First-principles data

Crystal & System & Functional & Remark & Result \\
\hline
SiClCH3(a) → SiCH3(a) + Cl(a) on the (110) face of CsCl-prototype RuSi terminated by both Ru and Si & - & r2SCAN+rVV10//rev-vdW-DF2 & the same calculation in rev-vdW-DF2 missed its lab check & Ea from the adsorbed reactant 0.47 eV \\
TiSi2(131) surface step SiCl2I(ad) → SiCl2(ad) + I(ad) (Strukturbericht C54, Si/Ti-terminated, cell edges a < b < c) & - & RPBE//rev-vdW-DF2 & - & Ea from the adsorbed reactant 0.47 eV \\
the reaction Mo(NH)F2* → Mo(NH)F* + F* on Mo/N-terminated β-Mo2N(001) & - & RPBE//rev-vdW-DF2 & - & Ea from the adsorbed reactant 0.56 eV \\
the reaction Ir(acac)(CO)2* → Ir(CH3C(O)CC(CH3)O)(CO)2* + H* on Ir(111) precovered with 7.4 Si per nm² & 1.61 nm² cell, acac: acetylacetonate & optB88-vdW//rev-vdW-DF2 & the same calculation in rev-vdW-DF2 missed its lab check on clean surfaces' barriers & Ea from the adsorbed reactant 1.30 eV; saddle-point energy with respect to the gaseous reactant -0.74 eV; change in apparent activation energy relative to the clean surface, both measured from the gas phase 1.04 eV \\
CF3C(O)CC(O)O(a) → CF3C(O)CCO(a) + O(a) on the Cu(111) facet & - & r2SCAN+rVV10//rev-vdW-DF2 & the same calculation in rev-vdW-DF2 missed its lab check & Ea from the adsorbed reactant 0.66 eV \\
reaction Al(hfac)(CH3)2* → Al(hfac)(CH3)* + CH3* on Ru(0001) & hfac: hexafluoroacetylacetonate & rev-vdW-DF2 & this method missed its lab check & Ea from the adsorbed reactant 0.09 eV; saddle-point energy with respect to the gaseous reactant -2.66 eV \\
reaction MoO(Cp)* → Mo(Cp)* + O* on Mo(111) & - & r2SCAN+rVV10//rev-vdW-DF2 & the same calculation in rev-vdW-DF2 missed its lab check & Ea from the adsorbed reactant 0.69 eV \\
CH3C* → CH2C* + H* on the N-terminated ε-TaN(10-11) surface & - & RPBE//rev-vdW-DF2 & the barrier may be too low, as DFT didn't follow the whole path; the saddle is mainly another motion than the bond's breaking & Ea from the adsorbed reactant 0.96 eV \\
the reaction SiH4* → SiH3* + H* on Ni/Si-terminated NiSi(111) precovered with 1.9 (Cp) per nm² & 1.54 nm² cell & RPBE//rev-vdW-DF2 & the surface itself rearranges & Ea from the adsorbed reactant 0.15 eV; reverse activation barrier from the separately adsorbed products 1.34 eV; saddle-point energy with respect to the gaseous reactant 0.20 eV \\
reaction Ni(CH2CHCH2)(Cp)* → Ni(Cp)* + CH2CHCH2* on Al/Ni-terminated NiAl(110) precovered with 12.8 Al per nm² & periodic surface cell of 0.94 square nanometres & RPBE//rev-vdW-DF2 & DFT didn't follow the whole path & Ea from the adsorbed reactant 0.59 eV; saddle-point energy with respect to the gaseous reactant 0.62 eV \\
the reaction Rh(C2H5)(CO)2* → Rh(C2H4)(CO)2* + H* on Rh(111) & - & RPBE//rev-vdW-DF2 & further bonds break past the saddle & Ea from the adsorbed reactant 0.30 eV \\
scission of surface-bound Ti(HCl)NCl3 into surface-bound TiNCl3 and HCl on the N/Ti termination of TiN(100) & - & rev-vdW-DF2 & this method missed its lab check; freeing the products takes more than this barrier; only an estimate, as no saddle converged; a reactant or product has no intact minimum & Ea from the adsorbed reactant 0.20 eV \\
the reaction Mo(CO)3* → Mo(CO)2* + CO* on Si-terminated tetragonal MoSi2(112) & - & RPBE//rev-vdW-DF2 & - & Ea from the adsorbed reactant 0.84 eV \\
SiBrCl3(ads) → SiCl3(ads) + Br(ads) on Si-terminated NbSi2(10-12) & - & r2SCAN+rVV10//rev-vdW-DF2 & the same calculation in rev-vdW-DF2 missed its lab check & Ea from the adsorbed reactant 0.43 eV; saddle-point energy with respect to the gaseous reactant -0.01 eV \\
AlCl4* ⟶ AlCl3* + Cl* at the Al-terminated (110) facet of γ-phase TiAl & - & rev-vdW-DF2 & this method missed its lab check & Ea from the adsorbed reactant 0.02 eV \\
reaction Co(Cp)* → Co* + (Cp)* on Al/Co-terminated CoAl(110) & - & r2SCAN+rVV10//rev-vdW-DF2 & the same calculation in rev-vdW-DF2 missed its lab check; the energy of spin polarization is rev-vdW-DF2's; may be too high, as its change with spin is borrowed; a much lower path may exist; DFT didn't follow the whole path; the slab's lower magnetic state isn't used & Ea from the adsorbed reactant 1.48 eV \\
breakup of surface-bound SiH2N(CH3)2 into an adsorbed SiHN(CH3)2 fragment and one hydrogen adatom on the scandium/silicon-terminated (010) face of ScSi (c the shortest axis, b the longest) & - & optB88-vdW//rev-vdW-DF2 & the same calculation in rev-vdW-DF2 missed its lab check; the program warned about an electronic state & Ea from the adsorbed reactant 0.34 eV \\
PH* → H* + P* on Co(0001) & - & RPBE//rev-vdW-DF2 & the path may rise further; only an estimate, as no saddle converged & Ea from the adsorbed reactant 0.14 eV \\
decomposition SiFCH3* → SiCH3* + F* over MnP-structured RhSi (011), Si termination, axes b < a < c & - & optB88-vdW//rev-vdW-DF2 & the same calculation in rev-vdW-DF2 missed its lab check & Ea from the adsorbed reactant 0.39 eV \\
decomposition of chemisorbed or physisorbed AlH2Cl to surface-bound AlH2 and Cl on Al/Rh-terminated RhAl(110) & - & RPBE//rev-vdW-DF2 & - & Ea from the adsorbed reactant 0.85 eV; saddle-point energy with respect to the gaseous reactant -1.73 eV \\
the reaction HfBr3* → HfBr2* + Br* on Hf/N-terminated HfN(100) & - & optB88-vdW//rev-vdW-DF2 & the same calculation in rev-vdW-DF2 missed its lab check; the program warned about an electronic state & Ea from the adsorbed reactant 0.23 eV \\
the reaction chain-C6* → CCCCC* + C* on Si-terminated CoSi2(111) & chain-C6: a chain of bare carbon atoms & RPBE//rev-vdW-DF2 & the surface itself rearranges & Ea from the adsorbed reactant 1.28 eV \\
decomposition of chemisorbed or physisorbed AlH(CH3)2Cl to surface-bound AlH(CH3)2 and Cl on Al/Ir-terminated IrAl(110) & - & rev-vdW-DF2 & this method missed its lab check; a bond is so stretched that an adsorbate may be little more than its pieces & Ea from the adsorbed reactant 0.34 eV \\
reaction CN* → C* + N* on Ni-terminated δ-Ni2Si(100) (axes b < a < c) & - & optB88-vdW//rev-vdW-DF2 & the same calculation in rev-vdW-DF2 missed its lab check; the surface itself rearranges; a much lower path may exist & Ea from the adsorbed reactant 2.81 eV \\
the reaction NHNH* → 2 NH* on W(110) & - & RPBE//rev-vdW-DF2 & - & Ea from the adsorbed reactant 0.17 eV; saddle-point energy with respect to the gaseous reactant -2.78 eV \\
reaction Sc(Cp)* → Sc(cyclo[CCHCHCHCH])* + H* on Al/Sc-terminated Al3Sc(111) & - & rev-vdW-DF2 & this method missed its lab check & Ea from the adsorbed reactant 1.15 eV \\
the reaction cyclo[C(CH2CH3)CH2CH2CH2CH2]* → cyclo[C(CH2CH3)CH2CH2CH2CH]* + H* on Ni(111) & - & r2SCAN+rVV10//rev-vdW-DF2 & the same calculation in rev-vdW-DF2 missed its lab check & Ea from the adsorbed reactant 0.33 eV \\
the reaction CH2CHCC* → CHCHCC* + H* on Al-terminated Al3Ta(110) & - & optB88-vdW//rev-vdW-DF2 & the same calculation in rev-vdW-DF2 missed its lab check & Ea from the adsorbed reactant 1.11 eV \\
SiCl2N(C(CH3)(NCH3))(CH3)* → Me-amd* + SiCl2* on the Co/Si-terminated CoSi(100) surface & Me-amd: N,N'-dimethylacetamidinate & optB88-vdW//rev-vdW-DF2 & the same calculation in rev-vdW-DF2 missed its lab check & Ea from the adsorbed reactant 0.53 eV \\
the reaction Al(CH3CH(CH3)O)(N(CH3)2)2* → Al(CH3CH(CH3)O)(N(CH3)2)* + N(CH3)2* on Al-terminated Al3Ti(110) & - & RPBE//rev-vdW-DF2 & - & Ea from the adsorbed reactant 0.56 eV; saddle-point energy with respect to the gaseous reactant -0.54 eV \\
SiIN(CH3)2(ads) → SiN(CH3)2(ads) + I(ads) on Si-terminated TaSi2(10-12) & - & rev-vdW-DF2 & this method missed its lab check & Ea from the adsorbed reactant 0.51 eV \\
the reaction SiCl* → Cl* + Si* on Si-terminated NiSi2(111) & - & optB88-vdW//rev-vdW-DF2 & the same calculation in rev-vdW-DF2 missed its lab check; the barrier may be too low, as DFT didn't follow the whole path & Ea from the adsorbed reactant 0.35 eV \\